Calculated properties

With DFT-r2SCAN, we obtain for a single Cl-for-O substitution in an amorphous oxide with cation composition In:Ga:Zn = 1:4:1 (remark: a learned potential made the glass; not checked against measurements; the sites that gave a value needn't be typical) a SD over sites of the energy of incorporation from ½Cl2 into an existing oxygen vacancy (charge 0 before, +1 after, Fermi level at the conduction band edge) of 0.54 eV and a SD over sites of the energy of incorporation from ½Cl2 into an existing oxygen vacancy (charge +2 before, +1 after, Fermi level at the conduction band edge) of 0.68 eV.